According to HSE06+D3, a sheet of Bi4Sb2Se4Te5 (space group Cm) (1 layer) has a calculated band gap of 1.09 eV. At the PBEsol+DMFT level, the (010) surface of PtPd5GeSi2 (space group Amm2) (11.2 Å film) shows a calculated band gap of 0.00 eV. At the DFT-r2SCAN level, ordered AgIn$_{0.5}$Ga$_{0.5}$Se$_{0.5}$Te$_{1.5}$ (space group P1) shows a calculated band gap of 0.61 eV. At the HISS level, the (100) surface plane of β-RbCrCl$_3$ (6.0 Å film) (remark: not the ground state) shows a calculated band gap of 4.37 eV.